Calculations on a neutral Se monovacancy (V_Se) (site 2 of 2) in Ge8SSe2Te5 (P1, no. 1) (48-atom cell, from the pure elements) with DFT-LDA (remark: doubtful: it includes the strain energy of another functional's geometry) yield a formation energy of 2.6 eV.

With optB86b-vdW, we obtain for Ca3Ga3Si2TaO14 (P321, no. 150) a theoretical widest gap near the Fermi level of 4.147 eV and a theoretical gap between filled and empty levels of 4.147 eV.

Calculations on chalcopyrite magnesium silicon nitride with HSE06 hybrid DFT yield a volume of 11 Å³ per atom.

Calculations on the (11-20) surface of Co3PdNi (R3m, no. 160) (8.9 Å film) with HSE06 hybrid DFT (remark: doubtful: the run may have ended in a false, metastable or unconverged electronic or spin state) yield a density of states within about 0.2 eV of the Fermi level of 0.201 states/eV per atom, a spin polarisation near the Fermi level of 12.43 % and a largest spin moment on one atom of 2.247 μB.

Calculations on a neutral Zn monovacancy (V_Zn) in MgZnTe2 (Pnma, no. 62) (32-atom cell) with r2SCAN+D3(BJ) (remark: doubtful: the moment doesn't fit the electron count, so bands are partly filled on this k-mesh) yield a net spin moment of the cell of 1.336 μB and a largest spin moment on one atom of 0.376 μB.

Calculations on Co2Cu2In2BiSb (Pm, no. 6) with r2SCAN meta-GGA yield a mean distance from Bi to its 7 nearest neighbours of 2.802 Å and a mean distance from Sb to its 7 nearest neighbours of 2.766 Å.

Calculations on As replacing Se (As_Se) (3-fold site) in BiSb5Se2Te7 (P3m1, no. 156) (1 in 6) with SevenNet-l3i5+D3(BJ) (machine-learned potential) yield a substitution energy of 0.6 eV.

Calculations on Pt replacing Ru (Pt_Ru) in LaRu2Ga2 (I4/mmm, no. 139) (1 in 10) with r2SCAN meta-GGA yield a density of states within about 0.4 eV of the Fermi level of 0.635 states/eV per atom.

With r2SCAN meta-GGA, we obtain for the (010) surface of MoSi3C4 (Cm) (6.1 Å film) a work function of 4.5 eV.

With HSE06+D3(BJ), we obtain for a neutral Te-on-Se antisite (site 2 of 3) in In2Ga2Se3Te (Cm) (48-atom cell, from the pure elements) (remark: doubtful: it includes the strain energy of another functional's geometry) a formation energy of 0.6 eV.

Calculations on a neutral In-on-Rh antisite in RhAg2In (P4/mmm) (32-atom cell, from the pure elements) with r2SCAN meta-GGA yield a formation energy of 1.6 eV.

Calculations on VZn2CdGa3 (C2/m, no. 12) with PET-MAD-S 1.6 (machine-learned potential) yield a shear modulus (Hill average) of 46.93 GPa, a Young's modulus (Hill average) of 119.6 GPa, a highest zone-centre vibration of the computed cell of 267.7 cm⁻¹, a Poisson's ratio (Hill average) of 0.274, a longitudinal speed of sound in a polycrystal of 4.592 km/s and a transverse speed of sound in a polycrystal of 2.563 km/s.

With HSE06 hybrid DFT, we obtain for Sr substituting for Tm in TmH3 (P63/mmc) (1 in 6) (remark: doubtful: the cell isn't fully relaxed) a density of states within about 0.4 eV of the Fermi level of 0.053 states/eV per atom, a spin polarisation near the Fermi level of 5.67 %, a net spin moment of the cell of 9.575 μB and a largest spin moment on one atom of 1.957 μB.

Calculations on the (10-10) surface of La3RuIn (P63/mmc, no. 194) (19.5 Å film) with DFT (PBEsol) yield a density of states within about 0.2 eV of the Fermi level of 0.805 states/eV per atom.

With optB86b-vdW, we obtain for Pt replacing Ge (Pt_Ge) in L12 Ni3Ge (Pm-3m, no. 221) (1 in 8) (remark: doubtful: it includes the strain energy of another functional's geometry) a substitution energy of 1.6 eV.

With r2SCAN meta-GGA, we obtain for O substituting for Cl in Fr2ScAgCl6 (I4/mmm) (1 in 18) a net spin moment of the cell of 1 μB and a largest spin moment on one atom of 0.197 μB.

With HSE06 hybrid DFT, we obtain for a neutral Si vacancy (next to 3 Mo, 5 Si and 2 Zr) in Zr2MoSi6 (C222) (36-atom cell) a density of states within about 0.4 eV of the Fermi level of 0.270 states/eV per atom.

Calculations on a sheet of Ca2In2S5 (P-3m1) (1 layer) with mTASK yield a mean electron effective mass of 0.28 electron masses.

Calculations on Ir replacing Co (Ir_Co) in InCoSb (F-43m, no. 216) (1 in 8) with r2SCAN meta-GGA yield a lattice constant a of 6.178 Å, a mean distance from the doped site to its 8 nearest neighbours of 2.737 Å and a change in volume per atom of 1.555 %.

With DFT (PBEsol), we obtain for a neutral native Ti interstitial (Ti_i) in HfTi3Ga2 (Pmc21, no. 26) (24-atom cell, from the pure elements) a formation energy of 1.9 eV.

With LDA (VWN), we obtain for MnFe4 (R-3m, no. 166) a theoretical band gap of 0.0 eV.

Calculations on a 2D slab of MgCd2Cl6 (C2/m, no. 12) (3 layers) with r2SCAN+D3(BJ) yield an electron affinity of 3.7 eV.

Calculations on the (0 1 0) surface of Zr4Zn2S (C2/m, no. 12) (9.4 Å film) with HSE06 hybrid DFT (remark: doubtful: it includes the strain energy of another functional's geometry) yield a surface energy of 1.8 J/m².

With HISS, we obtain for O replacing Cl (O_Cl) in ThSe2Cl2 (C2/m, no. 12) (1 in 12) a theoretical widest gap near the Fermi level of 1.506 eV, a net spin moment of the cell of 1 μB and a largest spin moment on one atom of 0.097 μB.